Simulation summary

| Crystal | Symmetry | System | Theory | Remark | E_form [eV/atom] |
|---|---|---|---|---|---|
| Sc2SbTe | No. 166 | - | DFT (PBEsol) | - | -1.1 |
| Mo4CuGeC2 | No. 187 | - | r2SCAN meta-GGA | - | 0.0 |
| NbMoSi2C4 | No. 156 | 30% unlike-species pairs, P3m1 ordering | WC | doubtful: it includes the strain energy of another functional's geometry | 0.2 |
| LiRhNiGa | F-43m | - | r2SCAN meta-GGA | - | -0.5 |
| BaCuSn3 intermetallic | No. 107 | - | MS1 | doubtful: it includes the strain energy of another functional's geometry | -0.5 |
| calcium orthogermanate | No. 14 | - | DFT (PBEsol) | - | -2.6 |
| Zr3W3Ir2 intermetallic | No. 25 | - | r2SCAN+SOC | doubtful: it includes the strain energy of another functional's geometry | -0.2 |
| vanadium cobalt germanide VCoGe | No. 107 | - | RPA@PBEsol | doubtful: it includes the strain energy of another functional's geometry | -0.1 |
| HfIrSn intermetallic | No. 216 | - | HSE06 hybrid DFT | doubtful: it includes the strain energy of another functional's geometry | -0.9 |
| ordered Cs0.5K1.5S | No. 115 | - | vdW-DF-C09 | - | -1.3 |
| nickel palladium germanide NiPdGe2 | No. 11 | - | HSE06 hybrid DFT | - | -0.4 |
| Ba2NiAl intermetallic | No. 160 | - | MACE-MPA-0 (machine-learned potential) | - | -0.1 |